Relaxed structures from a DFT study of the reaction Ti(CH3CH(CH3)O)4* → Ti(CH3CH(CH3)O)3(CH3C(CH3)O)* + H* on Si-terminated C54-TiSi2(111) precovered with 13.2 H per nm²

They can include metastable forms and reference structures, such as a clean host or a free molecule. Learned potentials proposed many of the starting structures, and made any amorphous part.

A slab (H24Si64Ti32), relaxed in rev-vdW-DF2 with the first 40 atoms held:
120
Lattice="13.9682 0 0 -5.9337 13.0041 0 0 0 27.5" pbc="T T F"
Si 10.981 0.555 6
Si 1.509 2.181 6
Si 6.006 3.806 6
Si 10.502 5.432 6
Si 1.03 7.057 6
Si 5.526 8.683 6
Si -3.946 10.308 6
Si 0.551 11.934 6
Si 8.08 1.548 6.934
Si -1.392 3.174 6.934
Si 3.104 4.799 6.934
Si 7.601 6.425 6.934
Si -1.871 8.05 6.934
Si 2.625 9.676 6.934
Si 7.122 11.301 6.934
Si -2.35 12.927 6.934
Ti 13.449 0.798 7.256
Ti 3.977 2.423 7.256
Ti 8.473 4.049 7.256
Ti -0.999 5.674 7.256
Ti 3.498 7.3 7.256
Ti 7.994 8.925 7.256
Ti -1.478 10.551 7.256
Ti 3.019 12.176 7.256
Ti 6.051 0.165 8.19
Ti 10.548 1.791 8.19
Ti 1.076 3.416 8.19
Ti 5.572 5.042 8.19
Ti 10.068 6.667 8.19
Ti 0.597 8.293 8.19
Ti 5.093 9.918 8.19
Ti -4.379 11.544 8.19
Si 1.948 1.04 8.512
Si 6.445 2.666 8.512
Si 10.941 4.291 8.512
Si 1.469 5.917 8.512
Si 5.965 7.542 8.512
Si -3.506 9.168 8.512
Si 0.99 10.793 8.512
Si 5.486 12.419 8.512
Si 8.488 0.449 9.424
Si -0.936 2.071 9.405
Si 3.517 3.708 9.432
Si 7.994 5.328 9.414
Si -1.459 6.955 9.417
Si 3.061 8.576 9.402
Si 7.536 10.217 9.429
Si -1.922 11.812 9.4
Si 4.322 1.31 9.687
Si 8.807 2.939 9.717
Si -0.661 4.55 9.716
Si 3.847 6.169 9.722
Si 8.34 7.821 9.698
Si -1.119 9.437 9.725
Si 3.37 11.056 9.743
Si 7.864 12.678 9.749
Si 10.992 0.66 10.503
Si 0.987 7.138 10.518
Si 5.442 8.83 10.516
Si 5.964 3.899 10.606
Si -3.95 10.382 10.605
Si 1.467 2.288 10.661
Si 10.427 5.496 10.658
Si 0.522 11.979 10.67
Ti -3.671 12.871 10.932
Ti 6.814 1.502 11.037
Ti 11.301 3.129 10.982
Ti 1.777 4.778 11.049
Ti 6.254 6.406 11.002
Ti -3.127 7.999 11.052
Ti 1.427 9.585 11.11
Ti 5.849 11.301 11.089
Ti 3.887 2.441 11.941
Ti -1.187 5.762 11.919
Ti 3.421 7.305 11.949
Ti 7.945 8.99 11.945
Si 4.617 0.109 11.994
Ti 13.456 0.828 12.046
Ti 8.408 4.112 12.003
Si 8.644 6.648 12.026
Ti -1.524 10.59 12.01
Ti 2.857 12.257 11.964
Si 9.323 1.813 12.135
Si -0.273 3.403 12.061
Si 4.232 4.928 12.207
Si -0.674 8.282 12.167
Si 8.387 11.453 12.211
Si 3.842 9.937 12.252
H 7.728 0.729 12.52
H -2.294 7.185 12.541
H 2.449 8.794 12.594
Si 11.039 0.241 12.837
Si 5.611 8.335 12.818
Si 1.075 6.772 12.912
Si 1.988 1.009 13.182
Si 6.13 3.088 13.159
Si 10.978 4.152 13.241
Si -3.778 9.554 13.186
H 4.468 1.203 13.253
H 8.712 2.746 13.317
H 6.998 4.427 13.319
H 8.373 7.708 13.271
Si 0.991 10.725 13.305
H 0.5 1.625 13.448
H 2.589 2.477 13.391
H 9.514 4.855 13.448
H 3.828 6.041 13.355
H -1.209 9.246 13.354
H -2.884 10.868 13.355
H 7.843 12.484 13.367
H 6.771 9.231 13.496
H -0.483 11.418 13.45
H 12.247 1.003 13.591
H -2.183 5.474 13.585
H 1.763 12.076 13.588
H 2.239 0.371 14.517
H 6.34 2.517 14.545
H 11.122 3.463 14.565
H -3.586 9 14.58
H 1.123 10.087 14.655
